Calculated properties

1. amorphous In2O3, In atom (bonded to 5 O at 2.09 to 2.16 Å), defect-free, quenched sample 3: HSE06 on r2SCAN geometries (remark: such values missed their lab check, which had only other elements; a learned potential made the glass; the sign means little, as η is near 1) quadrupole coupling C_Q of ¹¹⁵In -199 MHz
2. gas-phase protolysis Rh(CH2CHCHCH2)Cp + N2H4 → Rh(CH2CHCHCH2)(NH2NH) + CpH: PBE0-D3(BJ)//ωB97X-D3(BJ) (remark: the same calculation in ωB97M-V missed its lab check on transition metals' reaction enthalpies) reaction enthalpy at 298 K 140.2 kJ/mol
3. TiO2 (rutile phase, 8-f.u. supercell, 1 Ti replaced with Ge), coherent (101) epitaxy on SnO2, film symmetry P1, in the basis of the undistorted rutile cell: DFT (PBEsol) (remark: not checked against measurements; the cell is polar, so this may be a frozen ferroelectric's response; undoped rutile TiO2 comes out much too soft; includes local shifts around the defects) ionic polarization from formal charges 23.6 μC/cm²
4. Al3Sc [Pm-3m], Si migration by the vacancy mechanism, on Al's site, paired with a vacancy of Al: optB86b-vdW on r2SCAN geometries (remark: not checked against measurements) solute-vacancy binding energy (positive if they attract) 0.18 eV
5. the gas-phase dissociation Se(SiMe3)F⁺ → Se(SiMe3) + F⁺: ωB97M-V//ωB97X-D3(BJ) (remark: not checked against measurements) dissociation energy at 0 K 12.29 eV
6. RuAl [Pm-3m], Li on Ru's site, rich limits set by the pure elements or spontaneous vacancies, ignoring other compounds: DFT (r2SCAN) (remark: not checked against measurements) solution energy (Ru-rich, Li from bulk Li) 0.55 eV, solution energy (Al-rich, Li from bulk Li) -0.87 eV
7. F in place of one Mo atom 2.3 Å below the Mo/Si-terminated tetragonal MoSi2(110) surface, F relaxes off the site: rev-vdW-DF2 (remark: this method missed its lab check on pure metals) substitution energy (F taken from gaseous HF minus ½ H2, Mo returned to solid Mo) 3.90 eV, segregation energy (from the like site 4.6 Å deep, negative if this site is favored) -0.38 eV
8. CuAl [C2/m], randomly placed Al atoms on Cu sites, 12.0 per 100 lattice sites, or 24% of the Cu sites: DFT (PBEsol) density of states at the Fermi level 0.29 states/(eV atom)
9. gas-phase dissociation SeCl(OEt)⁺ → SeCl⁺ + OEt: ωB97M-V//ωB97X-D3(BJ) (remark: not checked against measurements; a structure keeps a stray imaginary mode) dissociation energy at 0 K 3.02 eV
10. amorphous InGaZnO4, O atom (bonded to 1 In, 1 Ga and 2 Zn; 3.21 Å from the defect) at interstitial H (charge +1; as a hydroxyl; nearest metals Ga at 2.4 Å, Ga at 2.5 Å, Zn at 2.7 Å, Ga at 3.0 Å and Ga at 3.1 Å): DFT (r2SCAN) (remark: such values missed their lab check; a learned potential made the glass) quadrupole coupling C_Q of ¹⁷O -3.03 MHz, field-gradient asymmetry η 0.75
11. Ti(NH2)Cl2(ad) → Ti(HCl)(NH)Cl(ad) on TiN(100) (N/Ti-terminated): harmonic transition-state theory on r2SCAN+rVV10//rev-vdW-DF2 (remark: the same calculation in rev-vdW-DF2 missed its lab check on barriers) log10 of the forward rate constant in s⁻¹ (200 °C) -12.9, log10 of the forward rate constant in s⁻¹ (300 °C) -8.1, log10 of the forward rate constant in s⁻¹ (400 °C) -4.8, log10 of the backward rate constant in s⁻¹ (300 °C) 11.7
12. SrTiO3 (amorphous), reaction Sr-O + H2O → Sr-OH + H-O of one molecule with one Sr-O bond, at one 2.65 Å bond picked as typical, with the attacked Sr bonded to 7 O, and the leaving O to 1 Ti and 3 Sr at angles of 101°, 116° and 125° to the bond, with the molecule beside it, before it reacts: r2SCAN+rVV10 (remark: a learned potential made the glass; other bonds change too) distance from the attacked Sr to the leaving O 4.40 Å, distance from the attacked Sr to the molecule's O 2.45 Å, distance from the molecule's O to the transferred H 1.06 Å, distance from the leaving O to the transferred H 1.39 Å
13. amorphous SiO2 with 4.1 OH per nm², reaction O-H* + (O)2MoCl3* → (O)3MoCl2* + HCl (later ligand exchange; following O-H* + MoCl5 → O-MoCl4* + HCl and then O-H* + O-MoCl4* → (O)2MoCl3* + HCl; the grafted Mo is bonded to two O of the surface), 1.45 nm² cell: HSE06-D3(BJ)//r2SCAN+rVV10 with a ωB97M-V cluster correction (remark: not checked against measurements; one patch of a glass that a learned potential made) reaction energy (to the separated products) 1.03 eV, reaction energy (to the adsorbed products, before desorption) 0.91 eV, desorption energy of the gaseous product 0.12 eV
14. first transition state in the aqueous cleavage of the Si-F bond of Si(OH)F2-F by OH⁻, 3 further explicit waters, etchant at 1 mol/L, associative path; at this point: Si-O forms and 2 H transfers: B3LYP-D4/C-PCM Si-F distance (bond to the leaving group) 1.673 Å, magnitude of the imaginary frequency 815 cm-1, Si-O distance (forming bond) 2.026 Å, angle between the forming bond and the bond to the leaving group 171 degrees
15. clean W(110) surface, reaction WOCl4 → WOCl* + Cl* + Cl* + Cl* (in which further bonds part too), 1.13 nm² surface unit cell, gas-phase pressure of 10 Pa: transition-state theory on r2SCAN+rVV10 (remark: this method missed its lab check on sticking probabilities; an upper limit; no saddle was found) log10 of the reaction probability per collision (250 °C) 0.0
16. amorphous In-Ga-Zn oxide (In:Ga:Zn = 1:3:6), O atom (neighbours Ga at 1.84 Å (which has 4 O), Zn at 1.89 Å (3 O), In at 2.06 Å (5 O); 2.56 Å from the defect) at an O vacancy (charge +2; the missing O was bonded to 1 In and 3 Zn; nearest metals Zn at 2.2 Å, In at 2.4 Å, Zn at 2.8 Å, Ga at 3.0 Å and Zn at 3.0 Å), 1 eV broadening, energy scale calibrated to ZnO's measured peak: r2SCAN with a full core hole (remark: not checked against measurements; a learned potential made the glass) peak cross-section of the O K-edge absorption (1st of 3 peaks) 1.15 Mb, peak cross-section of the O K-edge absorption (2nd of 3 peaks) 0.80 Mb, peak cross-section of the O K-edge absorption (3rd of 3 peaks) 0.50 Mb
17. Ti(CH3CH(CH3)O) adsorbed on Si-terminated C49-TiSi2(021) (axes a < c < b): rev-vdW-DF2 net Bader charge on the adsorbate 0.84 e, work function change on adsorption (one adsorbate per 1.36 nm²) -0.52 eV, highest harmonic wavenumber of the adsorbate 3025 cm-1
18. clean Co(0001) surface, reaction butanal → C4H7O* + H* (by C-H scission), 0.84 nm² surface unit cell, gas-phase pressure of 10 Pa: transition-state theory on r2SCAN+rVV10 (remark: this method missed its lab check on sticking probabilities) Arrhenius activation energy of the reaction from the adsorbed state (250 °C) 0.11 eV, log10 of the prefactor of the reaction from the adsorbed state in s⁻¹ (250 °C) 13.0, log10 of the rate constant of the reaction from the adsorbed state in s⁻¹ (250 °C) 11.8, log10 of the reverse rate constant in s⁻¹ (250 °C) 8.3, log10 of the reaction probability per collision (250 °C) 0.0
19. Mo(111) slab with adsorbed Al(acac)(CH3)2, acac: acetylacetonate: optB88-vdW//rev-vdW-DF2 (remark: the same calculation in rev-vdW-DF2 missed its lab check on binding energies) harmonic free energy of adsorption at 10 Pa (200 °C) -1.43 eV, harmonic free energy of adsorption at 10 Pa (300 °C) -1.10 eV, harmonic free energy of adsorption at 10 Pa (400 °C) -0.78 eV
20. otherwise Cl-covered Ge(001) with a (2×1) reconstruction, reaction Si3H8(g) → Si2H5* + SiH3* (dissociative adsorption) at the two atoms of one dimer (bare Ge and bare Ge), surface supercell of 2.56 nm²: HSE06-D3(BJ)//r2SCAN+rVV10 (remark: not checked against measurements; one fragment hasn't reached its own site; other bonds change too) reaction energy (from the separated reactants to the product) -0.97 eV
21. isolated slab with 5 metal-atom layers built from bulk ferroelectric Pca21 HfO2 in the (111) orientation, ε_biaxial = +1.5%, bare slab, polar axis ∥ [001]: one-shot HSE06 on r2SCAN+rVV10 orbitals and geometries (remark: this method missed its lab check; the k-mesh can miss a band edge) ionisation energy (from the bulk band edge, polarization's positive face) 7.19 eV, ionisation energy (from the bulk band edge, polarization's negative face) 9.00 eV
22. Ga + Te system (two neutral atoms in free space), lowest electronic state found, unrestricted calculation: scalar-relativistic Hartree-Fock (remark: the basis may hold a barely bound electron too tightly; unlike r2SCAN's) net number of unpaired spins (0.4 Å apart) 3
23. β-Si3N4, Si-site P next to a N vacancy, charge +1, spin 1/2, on the N site with 3 Si at a mean 1.74 Å, about C1 symmetry, nucleus: N with 1 P at 1.68 Å and 2 Si at 1.75 to 1.77 Å, 1.68 Å from the atom with the most spin: hybrid DFT (HSE06) (remark: this charge is never the stable one) principal ¹⁴N hyperfine value (smallest in size) 12.8 MHz, principal ¹⁴N hyperfine value (middle in size) 13.2 MHz, principal ¹⁴N hyperfine value (largest in size) 20.1 MHz, core-polarization part of the isotropic ¹⁴N hyperfine coupling -1.81 MHz
24. amorphous In-Ga-Zn oxide (In:Ga:Zn = 1:1:2), O atom (bonded to 1 Ga and 2 Zn; 3.45 Å from the defect) at an O vacancy holding one H (charge +1; as H on metal; the missing O was bonded to 1 In, 1 Ga and 2 Zn; nearest metals Zn at 2.0 Å, Zn at 2.0 Å, In at 2.2 Å, Ga at 2.5 Å and Zn at 3.4 Å): DFT (r2SCAN) (remark: such values missed their lab check; a learned potential made the glass) quadrupole coupling C_Q of ¹⁷O 4.44 MHz, field-gradient asymmetry η 0.38